compound & case & functional & electric dipole moment [D] \\
\hline
gaseous Rh(CH3O)2Cl & - & ωB97X-D3(BJ) & 2.85 \\
gaseous Rh(PH2)(cod) & cod: 1,5-cyclooctadiene & ωB97X-D3(BJ) & 3.78 \\